## monoclinic O₂Zr, Ge_Zr–F_O pair, charge 0, spin 1/2, on the O site with 3 Zr at a mean 2.09 Å, about C1 symmetry, nucleus: O with 3 Zr at 2.12 to 2.24 Å and 1 Ge at 2.23 Å, 2.23 Å from the atom with the most spin
HSE06 hybrid DFT results
remark: this charge is never the stable one
PAW-sphere p spin population of the atom: 0.076 electrons

## bare rutile SnO₂(110), ordered monolayer of the phosphonic acid C11H23O3P (R-PO(OH)2 → RPO3H* + H*, R = undec-10-enyl, H* on a surface anion)
optB88-vdW on rev-vdW-DF2 geometries results
remark: this kind of calculation missed its lab check; sensitive to the slab's thickness; at one density or more, not every molecule is bonded to the surface; at one density or more, protons moved, so the layer isn't quite the equation's product; at one density or more, a proton has passed between the heads, so the equation gives their average form
grafting density giving the lowest per-molecule energy (of 2.33, 3.11 and 4.66): 2.33 molecules/nm²

## one In adatom at the triangular-microfaceted B step of the Ag(111) surface
transition-state theory on r2SCAN+rVV10 results
remark: this method missed its lab check on barriers; only a scale, as the barrier is under 3 kT
terrace hopping rate per path at 25 °C: 1.9e+11 s⁻¹
terrace hopping rate per path at 100 °C: 2.6e+11 s⁻¹
terrace hopping rate per path at 250 °C: 3.8e+11 s⁻¹
terrace hopping rate per path at 400 °C: 4.6e+11 s⁻¹

## zinc-blende SiGe [F-43m], interstitial Co, an ordered alloy, charge +1, spin 1, about Td symmetry, nucleus: Si with 4 Ge at 2.40 to 2.44 Å and 1 Co at 2.45 Å, 2.45 Å from the atom with the most spin, mean of 4 alike
PBEsol on HSE06 geometries results
remark: the isotropic part lacks core polarization
²⁹Si isotropic hyperfine coupling constant: -3.65 MHz
²⁹Si anisotropic HFCC A_aniso (A∥ = A_iso + 2A_aniso): 1.70 MHz

## a-Ga-Zn-O (cation ratio Ga:Zn = 5:1), Ga atom (bonded to 5 O; to 6 O without the defect; 2.15 Å from the defect) at an O vacancy (charge +2; the missing O was bonded to 3 Ga; nearest metals Ga at 2.2 Å, Ga at 2.4 Å, Ga at 2.5 Å, Ga at 2.5 Å and Ga at 2.8 Å)
HSE06 on r2SCAN geometries results
remark: such values missed their lab check; a learned potential made the glass; includes a lasting rearrangement of the glass
C_Q (e²qQ/h) of ⁷¹Ga: -12.7 MHz

## elementary step SiCl₃OC(CH₃)(CHC(CH₃)(O))* → SiCl₃* + acac* on Ni/Si-terminated NiSi(010), axis setting b < a < c, acac: acetylacetonate
harmonic transition-state theory on RPBE//rev-vdW-DF2 results
remark: a lower, chelated state may have been missed; the path may rise further; may include a sideways shift of the top layer, which this method favours; only an estimate, as no saddle converged
log10 of the rate constant of the forward reaction in s⁻¹ at 200 °C: 7.3
log10 of the rate constant of the forward reaction in s⁻¹ at 300 °C: 8.2
log10 of the rate constant of the forward reaction in s⁻¹ at 400 °C: 8.9

## F on O's site in amorphous In-Ga oxide (In:Ga = 1:1), at an O site originally bonded to Ga at 1.83 Å, In at 2.09 Å, In at 2.10 Å
HISS results
remark: a learned potential made the glass; not checked against measurements; one site in one model; one of its charges may have a lower form; the ion has left its site, so it's more like an interstitial near a neutral vacancy; includes a lasting rearrangement of the glass
transition level (1+/1−) below Ec: -0.59 eV

## α-Al₂O₃ [#167], Cr_Al defect, q = -1, S = 4/2, without phonon–carrier scattering, orientational average
PBEsol (partly with r2SCAN force constants) + T-matrix and Boltzmann transport results
remark: the same calculation in r2SCAN missed its lab check on dopants that give free carriers; the defect's scattering is probably a little low; leaves out scattering by the defect's spin or reorientation; sensitive to a small gap between the defect's levels
lattice contribution to the thermal conductivity at room temperature with 1 × 10¹⁷ defects per cm³: 36.5 W/mK
κL at room temperature with 1 × 10¹⁸ defects/cm³: 36.3 W/mK
lattice thermal conductivity (LTC) with 1 × 10^19 defects/cm^3 at room temperature: 35.3 W/mK
lattice thermal conductivity κL (300 K, 1e20 defects/cm³): 29.0 W/mK
phonon thermal conductivity at room temperature and a defect density of 1 × 10²¹ cm⁻³: 15.7 W/mK

## gaseous Te(NH2)(NEt2), name: amido(diethylamido)tellurium
ωB97X-D3(BJ) results
zero-point energy correction: 4.509 eV

## bare cubic TaN(100), distorted, surface Ta atom (bonded to 5 N, and to F of the adsorbate; 0.5 Å below the adsorbate-free surface's top heavy atom) beside adsorbed atomic F, coverage 0.65 per nm²
r2SCAN on r2SCAN+rVV10 geometries results
remark: the thin slab distorts; the surface is metastable, as it has a lower form
Ta Bader charge (ground state): 2.16 e
Bader charge on Ta in the core-hole state, including the charge of the hole: 1.67 e

## amorphous InGaZnO_x (In/Ga/Zn molar ratio 1/2/1), Zn atom (bonded to 5 O at 1.88 to 2.36 Å), quenched structure 7, no defects
LAK on r2SCAN geometries results
remark: such values missed their lab check; a learned potential made the glass
⁶⁷Zn quadrupolar coupling constant C_Q: -22.5 MHz

## HfO₄Si [#141], P_Si–P_Si pair, most favourable atomic arrangement for each defect charge
HSE06 hybrid DFT results
remark: the pair may not be bound; not checked against measurements
relaxation volume ΔV_rel of the -2 charge state, Fermi energy at the valence band edge: 9.0 Å³
relaxation volume of the defect with charge -2, electron chemical potential at the CBM: 1.1 Å³
dE_f/dε_∥ ((001) biaxial strain, tension positive, charge state -2, EF = E_VBM): -148 meV/%
rate of change of the formation energy with uniaxial-stress tensile strain along [100], q = -2, Fermi energy at the valence band edge, lowest value over orientations: -77 meV/%
max. dE_f/dε over orientations (uniaxial stress ∥ [100], tensile ε > 0, q = -2, EF = E_VBM): -63 meV/%

## the aqueous cleavage of the Si-O bond of SiF3-OSiH3 (a cluster model of SiO2) by HF2⁻, 3 further explicit waters, etchant at 1 mol/L, associative path
DLPNO-CCSD(T)/CBS//B3LYP-D4 plus ωB97M-V/SMD solvation results
remark: this method missed its lab check; the change with temperature is unreliable
lg(k/s⁻¹) per bond from Eyring theory at 80 °C and c(etchant) = 1 mol/L: 8.0

## BaZrO3 [Pm-3m], cleavage on the (110) plane, cubic perovskite structure, with a stepped cut in a cell of 5.95 × 8.41 Å
PBEsol on rescaled r2SCAN geometries results
remark: not checked against measurements
relaxed work of separation W_sep for the lowest-energy structure found with r2SCAN (both surfaces combined): 2.48 J/m²

## Al₃Ru₂ [#139], W_Ru defect
r2SCAN meta-GGA results
W Bader charge: -1.37 e
magnetic moment on the W atom: 0.45 μB
Ω_rel: 5.9 Å³
closest W-Ru contact: 2.45 Å
closest W-Al contact: 2.68 Å

## an extra Co atom in amorphous Al2SiO5, charge -1, mean over cells' lowest sites
r2SCAN meta-GGA results
remark: a learned potential made the glass
net Bader charge of Co: 0.61 e
total magnetisation: 2 μB

## single Pt adatom at a square-microfacet (A-type) step on the Rh(111) surface
RPBE results
remark: the same calculation in r2SCAN+rVV10 missed its lab check on barriers
hop barrier on the terrace at the top of the step: 0.170 eV
migration barrier along the step bottom, by hopping: 0.600 eV
energy barrier for an adatom at the upper step edge to hop down to the lower terrace: 0.457 eV
step-edge (Ehrlich–Schwoebel) barrier for interlayer hopping, descent saddle minus terrace saddle: 0.228 eV
descent saddle-point energy for the exchange mechanism, relative to the upper-edge adsorption site: 0.485 eV
Ehrlich–Schwoebel barrier for exchange (step-descent saddle energy minus terrace saddle energy): 0.256 eV

## tetragonal OSn, Hᵢ–Na_Sn pair, charge state 0, C1 symmetry
RPBE at r2SCAN's lattice results
length of the defect's H-O bond: 0.988 Å
mean Na–O distance (defect Na to 3 O neighbours): 2.283 Å

## wurtzite OZn, Pt_Zn defect, charge -1, spin 1/2, about Cs symmetry, nucleus: Pt with 3 O at 2.04 to 2.29 Å and 2 Zn at 2.67 to 2.68 Å, part of the defect and with the most spin
DD-PBE0 on HSE06 geometries results
remark: transition-metal guests' couplings missed their lab check; much of the isotropic part may be the PAW potential's error; the orbital term is left out, and may be large
isotropic hyperfine interaction a_iso with platinum-195: 4034 MHz

## glassy In₂O₃, In atom (bonded to 5 O; 3.87 Å from the defect) at interstitial H (charge -1; as H on metal; nearest metals In at 1.9 Å, In at 2.0 Å, In at 2.8 Å, In at 3.0 Å and In at 3.3 Å)
LAK on r2SCAN geometries results
remark: such values missed their lab check, which had only other elements; a learned potential made the glass; usually not the lowest form at this charge; the sign means little, as η is near 1
¹¹⁵In quadrupolar coupling constant C_Q: -147 MHz

## rearranged form of bare β-Si3N4(0001), one impact of a neutral 5 eV O atom, incident along the normal, on a line that passes 1.78 Å from N 0.8 Å below the top and 0.46 Å from Si 1.9 Å below the top, slab at 0 K
r2SCAN meta-GGA results
remark: not checked against measurements; one trajectory, not a mean
ΔE_final of the relaxed O-holding slab and everything that left it, at rest, relative to the untouched slab plus free O: -3.12 eV

## bare Ir(111), ordered monolayer of the phosphonic acid C11H25O3P (R-PO(OH)2 → RPO3H* + ½ H2, R = undecyl), 5.24 molecules per nm², 1 per cell
rev-vdW-DF2 results
remark: this kind of calculation missed its lab check; such changes were mostly too negative
work function shift relative to the uncoated surface: -2.66 eV

## H₂* → 2 H* on O-precovered Mo(321) (10.8 O/nm²), A = 1.11 nm²
optB88-vdW//rev-vdW-DF2 results
remark: the same calculation in rev-vdW-DF2 missed its lab check on clean surfaces' barriers; the clean surface's value is doubtful
ETS(covered) − ETS(clean), both relative to the gas phase: 0.08 eV

## a-In-Zn-O (cation ratio In:Zn = 1:2), O atom (bonded to 1 In and 3 Zn; 3.79 Å from the defect) at interstitial H (charge -1; as H on metal; nearest metals In at 1.8 Å, Zn at 1.9 Å, Zn at 2.1 Å, In at 2.9 Å and In at 2.9 Å)
r2SCAN meta-GGA results
remark: not checked against measurements; a learned potential made the glass; usually not the lowest form at this charge; without the cell's charged background, about 0.2 eV higher per unit of positive charge; with the core hole its sign may differ
initial-state oxygen 1s core-electron binding energy minus its mean value in the film without defects: -0.18 eV
initial-state O 1s core-level shift (CLS) from the same atom's binding energy in the pristine structure: -0.06 eV

## dissociation of adsorbed SiCl₂CH₃ into adsorbed SiClCH₃ and Cl on Si/Ti-terminated C54 TiSi₂(131) (a < b < c setting)
optB88-vdW//rev-vdW-DF2 results
remark: not checked against measurements
reaction energy with each species adsorbed separately: -0.41 eV

## pristine Cu(100), ordered monolayer of C6H6O (R-OH → RO* + ½ H2, R = phenyl)
optB88-vdW on rev-vdW-DF2 geometries results
remark: not checked against measurements; a small difference, which magnifies errors
incremental reaction energy per added molecule (3.94 → 4.51 nm⁻², negative if exothermic): -0.7 eV
incremental reaction energy per added molecule (4.51 → 5.26 nm⁻², negative if exothermic): -0.6 eV

## hydroxylated m-HfO₂(1̄11) with 2.3 terminal OH, 2.3 bridging OH and 2.3 H₂O per nm², C atom (bonded to H, O and 2 C) of intact adsorbed iPrOH, coverage 0.76 × 10¹⁴ cm⁻²
r2SCAN ΔSCF on r2SCAN+rVV10 geometries results
remark: its lab check passed, but had no case like this
EB(C 1s) (adsorbate-free surface E_vac = 0, calibrated to one experimental line): 291.88 eV

## amorphous In-Ga-Zn oxide (In:Ga:Zn = 1:4:1), O atom (bonded to 2 Ga and 1 Zn at 1.82 to 1.87 Å), defect-free, quenched sample 5
r2SCAN with semicore states results
remark: such values missed their lab check; a learned potential made the glass
oxygen-17 quadrupolar coupling C_Q: 5.59 MHz

## reaction Hf(NH2)Cp2Cl2* → Hf(HCl)Cp2(NH)Cl* on Hf/N-terminated HfN(100)
harmonic transition-state theory on RPBE//rev-vdW-DF2 results
remark: an adsorbate's ring lies on the surface, and has nearly left its metal; the path's real top is probably higher; only an estimate, as no saddle converged
log10 of the rate constant of the forward reaction in s⁻¹ at 200 °C: -13.3
log10 of the rate constant of the forward reaction in s⁻¹ at 300 °C: -8.7
log10 of the rate constant of the forward reaction in s⁻¹ at 400 °C: -5.5
log10 kr (s⁻¹) for the reverse reaction at 300 °C: 5.6

## the reaction CH3NC(CH2)N* → CH2CN* + CH3N* on Al/Cu-terminated η2-CuAl(001) (axes b < c < a)
rev-vdW-DF2 results
remark: not checked against measurements
reaction energy with each species adsorbed separately: 0.61 eV

## amorphous InGaZnO_x (In/Ga/Zn molar ratio 2/1/2), In atom (with a share of the trapped electrons; neighbours O at 2.02, 2.06 and 2.16 Å; nearest metal Zn at 2.70 Å; 1.62 Å from the defect) at an O vacancy (charge 0; the missing O was bonded to 1 In, 1 Ga and 1 Zn; nearest metals Ga at 1.6 Å, In at 1.6 Å, Zn at 2.0 Å, In at 3.3 Å and Zn at 3.4 Å)
r2SCAN ΔSCF results
remark: not checked against measurements; a learned potential made the glass
In 3d binding energy relative to the average for indium in the defect-free film: 0.02 eV

## diamond cubic Si [Fd-3m], S on Si's site next to Sn on Si's site, in its lowest form at each charge
DD-r2SCAN results
relaxation volume ΔV_rel of the +2 charge state, Fermi energy at the valence band edge: 11.4 Å³
relaxation volume of the defect with charge +2, electron chemical potential at the CBM: 6.0 Å³
dE_f/dε_∥ ((001) biaxial strain, tension positive, charge state +2, EF = E_VBM): -89 meV/%
rate of change of the formation energy with uniaxial-stress tensile strain along [110], q = +2, Fermi energy at the valence band edge, lowest value over orientations: -43 meV/%
max. dE_f/dε over orientations (uniaxial stress ∥ [110], tensile ε > 0, q = +2, EF = E_VBM): -40 meV/%